formula	space group	case	method	remark	highest zone-center phonon [cm⁻¹]
monoclinic AlCl₃	C2/m, monoclinic	+1.5% biaxial strain parallel to (001), zero out-of-plane strain	PBE+D3(BJ)	without LO-TO splitting	431